First-principles data

When wurtzite GaN co-doped with Be (12.5% of cation sites) and Hf (12.5% of cation sites) (stress-free, one quasi-random Ga36Be6Hf6N48 cell) is calculated with HSE06 (remark: not checked against measurements), the longitudinal acoustic velocity along c (open circuit) is 6.94 km/s.

When a near-interface O vacancy in the nitrided SiO2/4H-SiC system on the polar (0001) and (000-1) faces (3.9 Å into the amorphous SiO2 from interface 1, the Si face, (0001), of 4H-SiC against nitrided SiO2, at a site bonded to 2 Si, Fermi level at the VBM of 4H-SiC, against O2 molecules) is calculated with HSE06 (remark: one site in one model; not checked against measurements), the ΔH_f (q = +1) is 6.17 eV, the ΔH_f (q = 0) is 6.13 eV and the ΔH_f (q = -1) is 9.55 eV.

We ran RPBE//rev-vdW-DF2 on IrF6_ad → IrF5_ad + F_ad on IrSi (011) (Si-terminated, axes b < a < c) (remark: this method puts whole depositions too far uphill) and found that its Δ_rE for separately adsorbed species is -2.27 eV.

When a free-standing (111) film of 5 cation layers cut from polar orthorhombic (Pca21) Hf0.5Zr0.5O2 (polar axis c, Hf and Zr in alternate planes, with 1 NH3 taken up on each face per 45 Å² cell) is calculated with r2SCAN+rVV10 (remark: not checked against measurements), the average bond length of NH3 coordinated to 1 cation on the positively polarized surface is 2.32 Å, the avg. Bader partial charge of NH3 (bound to 1 cation, positive polar surface) is 0.07 e, the mean bond distance from O to its 2 nearest-neighbor cations at the surface the polarization points toward is 2.05 Å, the avg. Bader charge of O (CN = 2, +P surface) is -1.31 e, the mean bond distance from O to its 3 nearest-neighbor cations at the surface the polarization points toward is 2.13 Å and the avg. Bader charge of O (CN = 3, +P surface) is -1.33 e.

We ran RPBE ΔSCF on r2SCAN+rVV10 geometries on a C atom (in a molecule with no bond to the surface; bonded to 2 H and 2 C; one of 2 alike) of intact adsorbed Ru(EtCp)2 on clean (110)-oriented NiAl surface (coverage 1.08 per nm²) (remark: its lab check passed, but had no case like this; the hole is probably overscreened in this small cell) and found that its Fermi-referenced C 1s XPS binding energy calibrated to a single measured peak is 285.34 eV.

We ran r2SCAN ΔSCF on r2SCAN+rVV10 geometries on a Cl atom (bonded to Zr, and to Si of the surface; one of 2 alike) of intact adsorbed ZrCl4 on adsorbate-free Si(100) with buckled Si-Si dimers in a p(2×2) arrangement (coverage 0.85 per nm²) (remark: its lab check passed, but had no case like this; partly dissociated, with a bond stretched by over 18%; at best metastable, as a reacted form is lower) and found that its Cl 2p3/2 XPS binding energy referred to the vacuum level of the surface before adsorption and calibrated to a single measured peak is 204.78 eV.

We ran harmonic transition-state theory on r2SCAN+rVV10//rev-vdW-DF2 on the dissociation step *CH2C(C)O → *CH2 + *CCO on the (10-11) facet of Ru (remark: the same calculation in rev-vdW-DF2 missed its lab check on barriers) and found that its log10(k_f/s⁻¹) at 200 °C is 6.5, its log10(k_f/s⁻¹) at 300 °C is 7.8, its log10(k_f/s⁻¹) at 400 °C is 8.8 and its log10 of the reverse rate coefficient in s⁻¹ per surface site at 300 °C, for unit coverages of the reacting species is 3.5.

We ran B2GP-PLYP-D3(BJ)//ωB97X-D3(BJ) on GeH3⁻ formation from Si(GeH3)Cl3 by gas-phase DEA with loss of neutral SiCl3 (remark: not checked against measurements) and found that its thermodynamic energy threshold E_thr at 0 K is 1.67 eV.

We ran HSE06 on wurtzite GaN with Mg on 16.7% of the cation sites and Ge on 16.7% of the cation sites (stress-free, one quasi-random Ga32Mg8Ge8N48 cell) (remark: not checked against measurements) and found that its static dielectric tensor component ε_11 = ε_22 at constant strain (3 ∥ c) is 9.35 and its static dielectric constant along c at fixed strain is 10.31.

When an O atom (bonded to 2 Si at 1.61 to 1.62 Å with an angle of 122°; 3.3 Å from the defect's centre; 0.5 Å into the amorphous SiO2 from the interface) at a Si dangling bond (backed by three Si, a centre of the Pb family) (charge 0; spin moment 1 μB; 2.2 Å into the Si from the interface) in a stack of SiO2 on Si(110) (model 2) is calculated with PBEsol ΔSCF on HSE06 geometries (remark: atoms' shifts narrowly missed their lab check; one small model of the interface; the mean of any spin-split line), the O 1s core-level shift with respect to the mean binding energy in the interior of a-SiO2 without the defect is -1.07 eV.

We ran RPBE on rescaled r2SCAN geometries on a free-standing (111) slab, 0.71 nm thick, of cubic scandium trialuminide (Al3Sc) (#221) (3 atomic layers, with 3.5 F atoms/nm² adsorbed in an ordered layer on the top face) (remark: not checked against measurements) and found that its fluorine adsorption energy ΔE_ads per adatom (referenced to ½ F2, negative if favorable, without zero-point correction) is -4.25 eV.

When one N2 molecule in a-Si3N4 (at one cell's lowest site, centred 2.43 Å from the nearest atom of the undisturbed glass, closest contact N to Si 2.16 Å) is calculated with r2SCAN on r2SCAN+rVV10 geometries (remark: not checked against measurements; a learned potential made the glass; for the intact gas, which may also react with the glass), the binding energy of the dissolved species in the host (free gas as zero, negative if bound) is 1.61 eV.

We ran r2SCAN molecular dynamics on one impact of a neutral 25 eV Ar atom on monolayer MoS2 (incident along the normal, aimed at a point 0.1 Å from the middle of the widest gap between the top atoms, on a line that passes 1.73 Å from S at the top and 1.87 Å from S at the top, slab at 0 K, depths below the host's highest atom, negative above it) (remark: one trajectory, not a mean) and found that its projectile depth position (t = 80.6 fs) is 0.59 Å, its projectile depth position (t = 164.8 fs) is 0.62 Å, its projectile depth position (t = 261.8 fs) is -0.71 Å, its projectile depth position (t = 307.9 fs) is -2.52 Å and its projectile depth position (t = 334.2 fs) is -3.72 Å.

We ran r2SCAN on an O atom (bonded to 2 Ga and 1 Zn; 3.00 Å from the defect) at an O vacancy holding two H (charge +2; as one H on metal and a hydroxyl; the missing O was bonded to 2 Ga and 1 Zn; nearest metals Ga at 1.7 Å, Ga at 1.9 Å, In at 4.0 Å, Ga at 4.0 Å and Zn at 4.2 Å) in a-InGaZnO4 at a low density of 5.24 g/cm³ (remark: not checked against measurements; a learned potential made the glass; without the cell's charged background, about 0.2 eV higher per unit of positive charge; with the core hole its sign may differ) and found that its initial-state O 1s binding energy relative to the average for oxygen in the defect-free film is 0.15 eV and its defect-induced initial-state shift in the O 1s binding energy of the same atom is 0.17 eV.

We ran optB88-vdW//rev-vdW-DF2 on AlCl2F(ads) → AlCl2(ads) + F(ads) on CoAl(110) with mixed Al/Co termination (remark: the same calculation in rev-vdW-DF2 missed its lab check; no saddle was found on the path; the top lies below the separated reactants or products) and found that its maximum energy along the proposed reaction path, relative to the adsorbed reactant is 0.61 eV and its top of the proposed energy profile, with the gas-phase reactant as the zero of energy is -1.44 eV.

When an O atom (bonded to 2 In and 2 Zn at 1.96 to 2.31 Å) in amorphous In-Ga-Zn oxide (In:Ga:Zn = 4:1:1) (defect-free, quenched sample 4) is calculated with HSE06 on r2SCAN geometries (remark: such values missed their lab check; a learned potential made the glass), the ¹⁷O quadrupole coupling constant (C_Q) is 1.09 MHz.